{"formula": "alpha-quartz silica", "case": "Si-site Mg next to O-site S, charge +2, atom: S with 2 O at 1.60 to 1.61 Å and 1 Si at 2.45 Å, part of the defect", "xc": "PBEsol ΔSCF on r2SCAN geometries", "remark": "such values missed their lab check, which had only other elements", "ΔEB(S 2p) relative to S_O (q = 0) [eV]": 6.14}
{"formula": "2H-molybdenum disulfide", "case": "S-site N next to S-site N, 2H polytype, at the measured lattice, charge 0, atom: S with 3 Mo at 2.40 Å, 5.3 Å from the defect", "xc": "HSE06 ΔSCF on r2SCAN geometries", "remark": "such values missed their lab check, which had only other elements", "ΔEB(S 2p) relative to the perfect crystal [eV]": 0.00}